H-passivated Ge(111), one H per top Ge, with 2.4 nm⁻² O added by adsorption, 1.25 nm² cell by r2SCAN+rVV10 (remark: this method missed its lab check on level shifts) -> E_VBM − E_vac for the upper half of the slab -4.70 eV, LUMO level of the upper half of the slab relative to vacuum -3.94 eV
a-As2Se3, reaction As-Se + NH3 → As-NH2 + H-Se of one molecule with one As-Se bond, mean over 3 typical bonds by PBE0-D3(BJ) on r2SCAN+rVV10 geometries (remark: barely checked against measurements; a learned potential made the glass; probably about 0.2 eV too low, to judge by coupled cluster on molecules; at some sites the attacked bond doesn't fully break; a higher saddle may lie on the way; at some sites a higher saddle may lie on the way; at some sites it includes the molecule's move from another atom, where it may react more easily) -> barrier height from the molecule's lowest-energy configuration adjacent to the bond 1.49 eV
clean (111) surface of Cu, reaction Me* → CH2* + H* (ligand's decomposition on a metal; following CH4 → Me* + H), 0.88 nm² cell by transition-state theory on r2SCAN+rVV10 -> common logarithm of the reaction rate constant over the barrier (s⁻¹) at T = 100 °C -3.4, common logarithm of the reaction rate constant over the barrier (s⁻¹) at T = 200 °C 0.1, common logarithm of the reaction rate constant over the barrier (s⁻¹) at T = 300 °C 2.4, common logarithm of the reaction rate constant over the barrier (s⁻¹) at T = 400 °C 4.0
the gas-phase addition WO2Cl2 + GeH4 → W(GeH3O)(OH)Cl2 by CCSD(T)//ωB97X-D3(BJ) (remark: not checked against measurements; strong spin-orbit coupling is left out) -> enthalpy change from reactants to products at 298 K 105.3 kJ mol⁻¹
molybdenum hemicarbide (Mo2C) (Pbcn), vacancy-mediated Nb diffusion, on Mo's site, paired with a vacancy of Mo, axes a < c < b, rich limits set by the pure elements or spontaneous vacancies, ignoring other compounds by DFT (r2SCAN) (remark: this method missed its lab check; diffusion in real samples may be far faster) -> activation energy of diffusion with equilibrium vacancies, Mo-rich 5.05 eV, activation energy of diffusion with equilibrium vacancies, C-rich 4.80 eV
low-density a-InGaZnO4 (ρ = 5.53 g/cm³), Zn atom (neighbours O at 1.85, 1.90 and 1.93 Å; nearest metal Ga at 3.01 Å; 2.41 Å from the defect) at an O vacancy with one H 2.4 Å away (charge 0; as H on metal; the missing O was bonded to 2 In and 1 Zn; the metals nearest to the vacant site are In at 1.9 Å, In at 2.3 Å, Zn at 2.4 Å, In at 3.2 Å and Zn at 3.3 Å) by HSE06 on r2SCAN geometries (remark: not checked against measurements; a learned potential made the glass; the isotropic part lacks core polarization; this form is never the stable one in HSE06) -> isotropic ⁶⁷Zn hyperfine coupling constant 2.0 MHz, smallest-magnitude principal value of the ⁶⁷Zn hyperfine tensor 0.5 MHz, ⁶⁷Zn hyperfine principal value (intermediate in magnitude) 1.2 MHz, ⁶⁷Zn hyperfine coupling A_zz (largest-magnitude principal value) 4.3 MHz
gas-phase reaction Ni(OAc)2 → Ni(OAc) + OAc by a collision-limit estimate on CCSD(T)//PBE0-D3(BJ) (remark: not checked against measurements; a ground state's spin is unsure; a large T1 diagnostic; the program warned about an electronic state) -> log₁₀ of the upper-bound high-pressure-limit rate coefficient in s⁻¹ at 200 °C -28.1, log₁₀ of the upper-bound high-pressure-limit rate coefficient in s⁻¹ at 300 °C -19.9, log₁₀ of the upper-bound high-pressure-limit rate coefficient in s⁻¹ at 400 °C -14.1
amorphous oxide with a metal composition of In:Ga:Zn = 5:1:6, Ga atom (neighbours O at 1.82, 1.87 and 1.92 Å; H at 1.62 Å; nearest metal In at 2.96 Å; 1.62 Å from the defect) at an O vacancy holding one H (charge +1; as H on metal; the missing O was bonded to 3 In and 1 Ga; nearest metals Ga at 1.7 Å, In at 2.4 Å, In at 2.4 Å, In at 2.8 Å and Zn at 3.5 Å) by HSE06 on r2SCAN geometries (remark: such values missed their lab check; a learned potential made the glass) -> quadrupole interaction constant C_Q of the ⁷¹Ga nucleus 18.9 MHz, EFG tensor asymmetry 0.80
amorphous In-Ga-Zn oxide (In:Ga:Zn = 5:1:3), O atom (bonded to 2 In and 2 Zn; 2.87 Å from the defect) at interstitial H (charge +1; as a hydroxyl; nearest metals Zn at 2.4 Å, Ga at 2.4 Å, In at 2.4 Å, In at 2.5 Å and Zn at 2.6 Å) by DFT (r2SCAN) (remark: not checked against measurements; a learned potential made the glass; without the cell's charged background, about 0.2 eV higher per unit of positive charge; with the core hole its sign may differ) -> O 1s BE shift (initial state only) vs. mean O BE of the defect-free film 0.19 eV, initial-state ΔBE(O 1s) vs. the same atom without the defect -0.03 eV
amorphous oxide with a metal composition of In:Ga:Zn = 3:1:1, In atom (bonded to 4 O; to 6 O without the defect; 2.28 Å from the defect) at an O vacancy holding one H (charge +1; as H on metal; the missing O was bonded to 2 In, 1 Ga and 1 Zn; nearest metals Ga at 1.7 Å, In at 2.2 Å, In at 2.3 Å, Zn at 2.7 Å and Ga at 3.2 Å) by LAK on r2SCAN geometries (remark: such values missed their lab check, which had only other elements; a learned potential made the glass; includes a lasting rearrangement of the glass; the sign means little, as η is near 1) -> ¹¹⁵In NQCC (C_Q) 279 MHz
reaction H2O2 + Si(OH)3(Si(GeH3)(SiH3)2) ⟶ H2O + Si(OH)3(OSi(GeH3)(SiH3)2) (aqueous), undissociated molecules at 1 mol/L in pure water, no explicit solvent by r2SCAN-D4/SMD//B3LYP-D4 (remark: checked against only a few measurements) -> ΔG_rxn at 25 °C -502.1 kJ mol⁻¹
cadmium(II) sulfide (CdS) (F-43m), (110) facet, 18.7 Å slab, relaxed in the 1×1 cell, cut between atomic planes 2.08 Å apart, with Cd and S outermost on both sides, for the Cd atom 2.12 Å below the outermost atom by DFT (r2SCAN) -> outward displacement from the ideal bulk position 0.10 Å, in-plane displacement from the bulk position 0.00 Å, Bader charge 0.90 e, nearest Cd–S separation 2.52 Å